crystal  space group  method  longitudinal sound speed of a polycrystal [km/s]  shear sound speed of a polycrystal [km/s]  Debye temperature from the elastic constants [K]  experiment
AlB2-type zirconium diboride  -  r²SCAN, from the elastic constants  9.60  6.25  936  Debye temperature = 585 K (calorimetric, low temperature, acoustic modes only convention, low-temperature heat capacity)
RuRh3As12  #148  r²SCAN, from the elastic constants  5.69  3.26  403  -
La4PdTl12  #229  r²SCAN, from the elastic constants  2.87  1.56  171  -
NbS2Cl2  #64  r²SCAN+rVV10, from the elastic constants  3.80  2.04  195  -